{"compound": "polar o-Hf0.5Zr0.5O2 with 6.25% of the cations replaced by Y and 1.56% of the O sites left vacant as compensation", "system": "(111) film, -2% biaxial strain, Hf15Zr15Y2O63 SQS cell, homogeneous polarization switching via the tetragonal phase", "method": "HSE06 on r2SCAN+rVV10 geometries", "remark": "not checked against measurements", "polarization switching barrier [meV per formula unit]": 38.7}
{"compound": "elementary step N2H4* → NH2NH* + H* on CH2CHCH2-covered Rh(111) with 2.0 preadsorbed CH2CHCH2 per nm²", "system": "supercell area of 1.01 nm²", "method": "harmonic transition-state theory on r2SCAN+rVV10//rev-vdW-DF2", "remark": "the same calculation in rev-vdW-DF2 missed its lab check on clean surfaces' barriers; any barrier to entering the layer is left out; the slab's lower magnetic state isn't used", "log10 γ (reaction probability per gas-phase collision with the surface, no blocking by the layer, 300 °C)": 0.0}
{"compound": "an adlayer of SiCl on Si-terminated ZrSi2(021) (axes c < a < b)", "system": "0.92 nm² cell", "method": "optB88-vdW//rev-vdW-DF2", "remark": "not checked against measurements", "adlayer formation energy per adsorbate at 1.1 nm⁻², from SiH4(g), HCl(g) and H2(g) [eV]": -1.60, "adlayer formation energy per adsorbate at 2.2 nm⁻², from SiH4(g), HCl(g) and H2(g) [eV]": -1.45, "adlayer formation energy per adsorbate at 3.3 nm⁻², from SiH4(g), HCl(g) and H2(g) [eV]": -1.45, "adlayer formation energy per adsorbate at 5.5 nm⁻², from SiH4(g), HCl(g) and H2(g) [eV]": -1.28, "adlayer formation energy per adsorbate at 6.6 nm⁻², from SiH4(g), HCl(g) and H2(g) [eV]": -1.24, "adlayer formation energy per adsorbate at 7.6 nm⁻², from SiH4(g), HCl(g) and H2(g) [eV]": -1.19}
{"compound": "Si(100)-(2×1) with H-Si-Si-H surface dimers (one H per dimer atom)", "system": "reaction Si-H* + SiH3(NSi2H6) → Si-SiH3* + disilazane, supercell area 1.18 nm², p_gas = 10 Pa", "method": "transition-state theory on HSE06-D3(BJ)//r2SCAN+rVV10", "remark": "r2SCAN+rVV10 missed its lab check on sticking probabilities", "log10(net TOF / s⁻¹) at 150 °C, without competing reactions": -12.8, "log10(net TOF / s⁻¹) at 250 °C, without competing reactions": -10.5, "log10(net TOF / s⁻¹) at 350 °C, without competing reactions": -9.0, "log10(net TOF / s⁻¹) at 450 °C, without competing reactions": -7.8}
{"compound": "gas-phase DEA reaction CoI(CO)2 + e⁻ → Co(CO)2⁻ + I", "method": "ωB97M-V//ωB97X-D3(BJ)", "remark": "not checked against measurements; a ground state's spin is unsure; spin-contaminated", "thermochemical threshold at 0 K [eV]": 2.06}
{"compound": "Si3N4 on the polar faces of GaN", "system": "mean line of the regular Ga atoms inside the GaN in a stack", "method": "PBEsol ΔSCF on HSE06 geometries", "remark": "one small model of the interface", "Ga 2p binding-energy shift from gaseous GaCl3, with the solid referenced to the VBM of GaN and the gas to the vacuum level [eV]": -10.24}
{"compound": "the gas-phase reaction Ge(NMe2)4 → GeH(NMe2)3 + MeN=CH2", "method": "transition-state theory on CCSD(T)//PBE0-D3(BJ)", "remark": "not checked against measurements", "log10 k∞ (s⁻¹) at 200 °C": -20.9, "log10 k∞ (s⁻¹) at 300 °C": -14.8, "log10 k∞ (s⁻¹) at 400 °C": -10.5}
{"compound": "Ta(NMe2)5 adsorbed on amorphous Al2O3 with 7.2 F per nm²", "system": "molecularly adsorbed at 0.45 per nm²", "method": "HSE06-D3//r2SCAN+rVV10", "remark": "not checked against measurements; partly dissociated, with a bond stretched by over 18%; one small patch, and a learned potential made the glass; the surface is metastable, as it has a lower form; a bond of the surface opens", "binding energy to the surface (negative if bound) [eV]": -2.17}
{"compound": "unsupported 6-cation-layer (001) slab cleaved from ferroelectric o-HfO2 (Pca21)", "system": "polar along c, 1×2 in-plane supercell, 2 ion pairs adsorbed (OH⁻ on the positive side, H⁺ on the negative side), 1 substitutional calcium on hafnium sites and 1 oxygen vacancy per 52 Å² supercell, dopants in the cation plane nearest the negative polar surface", "method": "r2SCAN on r2SCAN+rVV10 geometries", "remark": "the same calculation in r2SCAN+rVV10 missed its lab check", "segregation energy from the film's middle (negative if favorable) [eV per Ca]": -0.800}
{"compound": "low quartz (SiO2)", "system": "complex of a native O interstitial and a P atom occupying a Si lattice site, charge 0, spin 1/2, about C2 symmetry, nucleus: Si with 4 O at 1.61 to 1.62 Å, 3.26 Å from the atom with the most spin, mean of 2 alike", "method": "PBEsol on HSE06 geometries", "Voronoi spin population of the atom [electrons]": 0.000}
{"compound": "F⁺ fragment ion production via e⁻ + ZrOF → ZrO + F⁺ + 2e⁻ in the gas phase", "method": "PBE0-D3(BJ)//ωB97X-D3(BJ)", "remark": "not checked against measurements; a ground state's spin is unsure", "thermochemical threshold at 0 K [eV]": 23.70}
{"compound": "Zr7As4", "space_group": "C2/m", "system": "r2SCAN-optimized geometry with lattice parameters b < c < a", "method": "r²SCAN", "ρ×λ figure of merit (constant mean free path, from the isotropic average of the conductivity tensor) [×10⁻¹⁶ Ω m²]": 28.5}
{"compound": "change from [TaO(NH3)(OH)3(H2O)] (distorted octahedron, spin multiplicity 1) to [TaO(NH3)(OH)3] (trigonal bipyramid, spin multiplicity 1) in aqueous medium", "system": "liquid water as the balancing species", "method": "LC-ωPBE-D3(BJ)/SMD//B3LYP-D4 with no outer waters", "remark": "not checked against measurements", "standard-state Gibbs free energy change (25 °C) [kJ/mol]": 2.7}
{"compound": "an O vacancy in amorphous In-Ga-Zn oxide (In:Ga:Zn = 2:3:1)", "system": "mean over sites", "method": "r²SCAN", "remark": "a learned potential made the glass; probably too shallow; leaves out levels buried in the valence band, so may be too shallow; some of its traps are shallow in r2SCAN, and may ionise in a larger cell", "position of the filled Kohn-Sham defect state relative to the CBM, q = 0 [eV]": -0.91}
{"compound": "shorted PbTiO3-based FeCAP (P4mm phase, (001) orientation) with Pt(001) electrodes", "system": "17 cation planes thick, ending in TiO2, fcc Pt strained to fit the film, abrupt single-domain model, with Sn in place of all the outermost cations at its top interface, polarized toward the top interface", "method": "LDA on r2SCAN+rVV10 geometries", "remark": "not checked against measurements; carriers spilled into the film in r2SCAN+rVV10, so barriers and fields reflect a pinned band edge, not the interface", "Δ(E_CBM − EF) at the top interface relative to the stoichiometric termination [eV]": 1.97}
{"compound": "bare rutile SnO2(110)", "system": "etch step Cl2(g) → Cl (on 1 O) + Cl (on 1 Sn) (Cl2 breaking its Cl-Cl bond), 1.29 nm² cell", "method": "r2SCAN+rVV10", "remark": "sensitive to the slab's thickness; charges from the smooth valence density", "net Bader charge on the atoms originating from the gas at the transition state [e]": -0.20, "sum of the Bader charges of the atoms from the gas phase (products adsorbed) [e]": -0.33}
{"compound": "bare Pt(111)", "system": "reaction HfCl4 → HfCl3* + Cl* at a full inhibitor layer of acetic acid (bound by AcOH → C2H3O2* + ½ H2; 7.2 per nm²), 1.67 nm² cell, gas at 10 Pa", "method": "transition-state theory on rev-vdW-DF2//r2SCAN+rVV10", "remark": "not checked against measurements; a higher saddle may lie on the way; from a constrained structure, not a true saddle; includes a rearrangement of the surface; the inhibitors move aside, over an unknown barrier; the top may be a constrained point on the way into the layer; with estimated vibrations", "common logarithm of the forward reaction rate coefficient (per second, from the adsorbed state) at 250 °C": 6.7}
{"compound": "clean NiSi(010) facet (space group No. 62 in the Pnma setting, shortest lattice vector b)", "system": "reaction MoCl5 → MoCl4* + Cl* at a full inhibitor layer of aniline (bound by aniline → C6H6N* + H*; 2.7 per nm²), surface cell area 1.13 nm²", "method": "optB88-vdW//r2SCAN+rVV10", "remark": "not checked against measurements; the slab has a lower form", "E(adsorbed products) − E(separated reactants) [eV]": -2.25}
{"compound": "gaseous TeHI", "system": "name: hydridoiodotellurium", "method": "ωB97M-V//ωB97X-D3(BJ)", "ΔE for cation relaxation from the neutral equilibrium structure [eV]": -0.01, "energy change of the anion on relaxation from the neutral geometry [eV]": -1.04}
{"compound": "gas-phase reaction TaI5 + H2S → TaI4(SH) + HI", "method": "PBE0-D3(BJ)", "remark": "not checked against measurements", "reaction enthalpy ΔHr at T = 298 K [kJ/mol]": 15.4, "ΔS_rxn at 298 K and 1 bar [J/(mol K)]": 5}
{"compound": "M-phase (P21/c) ZrO2 (010) film with 6 layers of metal ions and vacuum on both sides", "system": "with 1 adsorbed HF per face in a 27 Å² surface unit cell", "method": "r2SCAN+rVV10", "remark": "not checked against measurements", "cation layer 1–2 spacing (surface layer = 1, avg. of both sides) [Å]": 2.619, "cation layer 2–3 spacing (surface layer = 1, avg. of both sides) [Å]": 2.626, "cation layer 3–4 spacing (surface layer = 1, avg. of both sides) [Å]": 2.614}
{"compound": "an extra Tl atom in hydrogenated amorphous silicon nitride (SiN:H) with 20% H", "system": "charge 0, mean over cells' lowest sites", "method": "r²SCAN", "remark": "the glass is a bond-switching model; the guest binds to a flaw of the glass in some cells", "Bader charge on the Tl atom [e]": 0.36, "total magnetic moment [μ_B]": 1}
{"compound": "the reaction Ir(hfac)(CO)2* → Ir(hfac)(CO)* + CO* on Ir(211)", "system": "hfac: hexafluoroacetylacetonate", "method": "harmonic transition-state theory on RPBE//rev-vdW-DF2", "log10 k_fwd (s⁻¹) at 200 °C": 12.9, "log10 k_fwd (s⁻¹) at 300 °C": 12.9, "log10 k_fwd (s⁻¹) at 400 °C": 12.9, "log10 kb (s⁻¹ per site, unit coverages) at 300 °C": 5.9, "log10 of the probability of reaction per surface impingement from the gas at 300 °C": 0.0}
{"compound": "clean germanium-terminated silicon (001) surface, 2×1", "system": "reaction Al (adatom) + Ge (top layer) → Al (top layer) + Ge (adatom) (an adatom's exchange into the top layer), 2.36 nm² supercell", "method": "RPBE//r2SCAN+rVV10", "remark": "not checked against measurements", "activation energy [eV]": 0.50, "energy barrier of the reverse step [eV]": 0.49}
{"compound": "amorphous InGaZnO4 (cooled at 270 K/ps)", "system": "O atom (bonded to 1 In and 2 Ga; 3.24 Å from the defect) at an O vacancy holding one H (charge -1; as H on metal; the missing O was bonded to 2 In, 1 Ga and 1 Zn; nearest metals Ga at 1.8 Å, Zn at 1.9 Å, In at 2.3 Å, In at 3.5 Å and In at 3.6 Å)", "method": "LAK on r2SCAN geometries", "remark": "such values missed their lab check; a learned potential made the glass; metals trap two of the electrons, and in HSE06 such forms are almost never as stable as charge +1; includes a lasting rearrangement of the glass", "¹⁷O C_Q [MHz]": 4.12}
{"compound": "gas-phase formation of NbHCl4 and AlH2Cl from NbCl5 and AlH3 via ligand exchange", "method": "ωB97X-D3(BJ)", "S(TS) − ΣS(isolated starting reactants) at 298 K and 1 bar for step 2 of 2 on the singlet path [J/(mol K)]": -148.0, "zero-point vibrational energy (ZPVE) of the transition state relative to the separated reactants for singlet step 2 of 2 [kJ/mol]": 13.0}
{"compound": "an O vacancy near the interface of amorphous SiO2 on amorphous InGaZnO4", "system": "4.3 Å into the amorphous InGaZnO4 from interface 2, at a site bonded to 4 Zn", "method": "HSE", "remark": "one site in one model; a metastable level; the glass itself may hold the carrier; includes a wider rearrangement of the stack; this method missed its lab check", "(+1/0) charge transition level above the VBM of amorphous InGaZnO4 [eV]": 2.41, "energy from the +1/0 transition level up to the amorphous InGaZnO4 CBM [eV]": 0.21, "(+1/0) charge transition level above the VBM of amorphous SiO2 [eV]": 3.58, "energy from the +1/0 transition level up to the amorphous SiO2 CBM [eV]": 3.89}
{"compound": "N in place of O at the 180° domain wall on (010) in polar orthorhombic (Pca21) HfO2", "system": "with the tetragonal pattern kept and the polar layers in register, charge -1, defect at (0.25, 0.75, 0.25) of the non-polar parent's cell, 3-fold O site, one defect per 53 Å² of wall", "method": "PBEsol on r2SCAN+rVV10 geometries", "remark": "not checked against measurements; the wall is held partway through a step, so it depends on the defects' spacing; uncorrected for its images' field, which can attract the wall", "defect–wall interaction energy, with attraction counted as positive [eV]": 0.181}
{"compound": "gas-phase dissociative ionization e⁻ + MoO2Cl(OiPr) → MoOCl(OiPr) + O⁺ + 2 e⁻", "method": "B2GP-PLYP-D3(BJ)//ωB97X-D3(BJ)", "remark": "not checked against measurements", "thermochemical threshold at 0 K [eV]": 20.31}
{"compound": "SiH4 on W(110) with one threefold-hollow O per two surface W atoms in a (2×1) arrangement", "system": "molecularly adsorbed at 0.88 per nm²", "method": "RPBE", "remark": "not checked against measurements; at best metastable, as a reacted form is lower in r2SCAN+rVV10", "binding energy to the surface (negative if bound) [eV]": -0.02}
{"compound": "Hf–O bond cleavage in Hf(OH)3-OHf(OH)3 (a cluster model of HfO2) by HF in aqueous solution", "system": "3 additional explicit water molecules, 1 M etchant, pathway in which the metal first binds the incoming group", "method": "B3LYP-D4/C-PCM", "remark": "this method missed its lab check; the metal has fewer neighbors than in many solids, so may react far more easily than its film; the metal may hold too few waters; ωB97M-V's barriers on metals are below measured ones; forms with a further bridge, which can be much lower, were left out", "Gibbs free energy increase at 25 °C between the two points that define the ωB97M-V barrier [kJ/mol]": 49.4}
{"compound": "Ca3TlN", "space_group": "Pm-3m", "system": "r2SCAN structure", "method": "r2SCAN + spin-orbit coupling", "product of bulk resistivity and electron mean free path, ρ₀λ, for constant mean free path [×10⁻¹⁶ Ω m²]": 21.9}